DFT results

## ordered Pd2Te0.5S0.5 (P-6m2), (1,1) superlattice
PET-MAD-S 1.6 (machine-learned potential) results
E_f: -0.1 eV per atom

## Ge4N4SO (Cm)
SevenNet-l3i5 (machine-learned potential) results
E_f: -0.3 eV per atom

## intermetallic HfNb2 (Cmcm)
DFT-PBEsol results
E_f: 0.1 eV per atom

## lithium copper aluminum sulfide LiCuAl2S4 (I-4)
DFT (LDA) results
remark: doubtful: it includes the strain energy of another functional's geometry
E_f: -1.2 eV per atom

## intermetallic MgTaPtAu (P4mm), (3,3) superlattice
TPSS results
E_f: -0.5 eV per atom

## zirconium nickel gold silicide ZrNiAuSi2 (I-4m2)
vdW-DF results
remark: doubtful: it includes the strain energy of another functional's geometry
E_f: -0.3 eV per atom

## HfNiGe (P-6m2)
PET-OMat-S (machine-learned potential) results
E_f: -0.7 eV per atom

## intermetallic Hf3Zr3PtPd (R3), (1,1) superlattice
DFT-PBEsol results
E_f: -0.4 eV per atom